Calculated properties

Q: What does HSE give for ordered CdS<sub>0.75</sub>Se<sub>0.125</sub>Te<sub>0.125</sub> (R3m, #160) (+1% uniaxial strain along [0001])?
A: The theoretical band gap is 0.49 eV.

Task: estimate the GGA-PBEsol result for the indium aluminum phosphide In<sub>5</sub>AlP<sub>6</sub> (P-4m2, #115).
Answer: theoretical band gap 0.89 eV